First-principles data

Ra2CaSeO6 (space group Fm-3m, #225), (110)-oriented surface, film thickness 11.7 Å | r2SCAN meta-GGA | IP 5.05 eV
ordered HfS1.2Se0.8 (space group C2/m, #12), free-standing 2D crystal, 1L nanosheet | optB88-vdW | IP 6.28 eV
CaZnO2 (space group Pnma, #62), (001)-oriented surface, film thickness 5.3 Å | TM | IP 5.63 eV
Pb3Sn2S2Te3 (space group Cm, #8), (010)-oriented surface, film thickness 8.7 Å | HSE06 hybrid DFT | IP 4.77 eV
LaAgAsF, (100) film, about 8 Å thick (on the ordered crystal's own axes) | HSE06 hybrid DFT | IP 3.85 eV
In5N3As2 (space group R-3m, #166), (11-20)-oriented surface, film thickness 3.5 Å | HSE12s (remark: doubtful: this k-mesh is coarse for a metal) | IP 5.40 eV
Y2HfO5 (space group Cmcm, #63), (001)-oriented surface, film thickness 16.1 Å | DFT-LDA | IP 4.71 eV
Ga3Al2PSb4 (space group R3m), (11-20) surface, 8.5 Å film | r2SCAN meta-GGA | IP 5.05 eV
NaSO4 (space group P-1, #2), (001)-oriented surface, film thickness 5.8 Å | HSE06 hybrid DFT | IP 8.47 eV
Sr2SbBr, (001)-oriented film, ~10 Å thick ({100} of the parent cubic lattice), outermost Sb replaced by Bi | r2SCAN meta-GGA | IP 4.01 eV
wolframite-type zinc molybdenum oxide, (110)-oriented surface, film thickness 3.6 Å | HISS | IP 9.41 eV
fergusonite dysprosium orthoniobate, (010)-oriented surface, film thickness 5.5 Å | r2SCAN meta-GGA | IP 6.31 eV
Cd6SSe4Te (space group C2, #5), (100)-oriented surface, film thickness 19.4 Å | SCAN+rVV10 | IP 5.87 eV
HgGa4P4Se (space group R3m, #160), (11-20)-oriented surface, film thickness 3.9 Å | HSE06 hybrid DFT | IP 6.14 eV
germanium(II) telluride (space group R-3m, #166), free-standing 2D crystal, 2L | HSE06 hybrid DFT | IP 4.29 eV
Ca2Cu2AsSb (space group P-6m2), (11-20) surface, 6.4 Å film | HSE06 hybrid DFT | IP 4.56 eV
PbSnSTe (space group P21/m, #11), (010)-oriented surface, film thickness 8.6 Å | DFT (PBEsol) (remark: doubtful: this method may have relaxed the cell to another structure than the given one) | IP 4.52 eV
IrSiTe (space group P21/c), (100) surface, 17.3 Å film | HSEsol | IP 5.53 eV
ordered InP0.8Sb0.2, (010)-oriented film, ~11 Å thick ({110} of the parent cubic lattice), outermost P replaced by As | HSE06 hybrid DFT | IP 4.91 eV
NaCaP (space group F-43m, #216), (110)-oriented surface, film thickness 14.2 Å | sX-LDA | IP 4.16 eV
SrAuBiSe3 (space group P21/m), (010) surface, 12.2 Å film | HSE06 hybrid DFT | IP 5.75 eV
Rb2CdF2Cl2 (space group I4/mmm, #139), (100)-oriented surface, film thickness 11.4 Å | r²SCAN+D3(BJ)-ATM | IP 6.29 eV
CaPS3 (space group R-3, #148), free-standing 2D crystal, 1L nanosheet | rVV10 | IP 6.94 eV
SnAt2 (space group P63mc, #186), free-standing 2D crystal, 1L nanosheet | DFT-LDA | IP 5.81 eV